{"formula": "Mo interstitial in a-GeS2", "case": "mean of per-cell minimum-energy sites", "xc": "r2SCAN", "remark": "not checked against measurements; a learned potential made the glass; the guest binds to a flaw of the glass in some cells; inside a band", "(+3/+4) defect level above the top of the valence band [eV]": -0.87, "(+1/+3) defect level above the top of the valence band [eV]": -0.22}